Computed values

## cubic RhAsS (P2_13)
HSE06 results
calculated minimum direct band gap: 2.273 eV

## CuIn, (10-10) film, about 11 Å thick
PBEsol results
density of states within about 0.2 eV of the Fermi energy: 0.425 states/eV per atom

## (010) orthorhombic Ca2MgWN4 surface (Pmn2_1), 12.8 Å film
HISS results
ionization potential (IP): 3.9 eV

## hexagonal WAl5 (P6_322), Al-site Hg (site 1 of 3), 1 in 30
MS-B86bl results
density of states within about 0.4 eV of the Fermi energy: 0.208 states/eV per atom

## (11-20) hexagonal Fe7Co surface (P-6m2), 4.9 Å film
PBEsol results
remark: doubtful
density of states within about 0.2 eV of the Fermi energy: 2.257 states/eV per atom

## monoclinic CdHgTe2 (P2_1/c), atomically thin sheet, 3 layers
rVV10 results
EA: 4.7 eV

## gamma-Ba4Ta2O9 (P6_3/m), Ba-site Lu (site 3 of 3), 1 in 8
HSE06 results
calculated maximum gap around the Fermi energy: 3.522 eV
calculated energy gap between occupied and unoccupied states: 1.495 eV
net spin magnetisation per cell: 1 Bohr magnetons
maximum site-projected spin moment: 0.235 Bohr magnetons

## (101) tetragonal scheelite bismuth vanadate surface (I4_1/a), 14.0 Å film
PBEsol+U results
remark: doubtful: it includes the strain energy of another functional's geometry
γ_surf: 0.7 J/m²

## monoclinic Nb4AsP3 (Pc), neutral As-on-P antisite defect (site 1 of 3), 32-atom cell
HSE06 results
remark: doubtful
calculated energy gap between occupied and unoccupied states: 0.251 eV

## tetragonal Nb3WRh4Ni8 (I4/mmm)
MACE-MPA-0 (machine-learned potential) results
transverse elastic wave velocity in the polycrystal: 3.290 km s⁻¹
elastic-constant Debye temperature T_D: 462.9 K

## hexagonal β-CuCNS, Cu-site Ta, 1 in 8
r2SCAN+D3(BJ) results
calculated energy gap between occupied and unoccupied states: 0.120 eV

## hexagonal LaGa3 (P6_3/mmc), Ga-site Pb, 1 in 18
r2SCAN+SOC results
density of states within about 0.4 eV of the Fermi energy: 0.284 states/eV per atom

## monoclinic W2MoS4Te2 (Cm), atomically thin sheet, 2 layers
SG4 results
hole eff. mass (directional harmonic avg.): 2.357 m_e

## monoclinic La2PtCuGe4 (C2), La-site K (next to 4 Cu, 10 Ge and 1 Pt), 1 in 8
AM05 results
density of states within about 0.4 eV of the Fermi energy: 0.365 states/eV per atom

## tetragonal MgSc6In (P4/mmm), Sc-site Cd (next to 2 In, 2 Mg and 8 Sc), 1 in 24
r2SCAN+SOC results
ΔE_sub: -0.4 eV

## (110) orthorhombic MgZn3O4 surface (Cmcm), 11.0 Å film
vdW-DF2 results
EA: 4.3 eV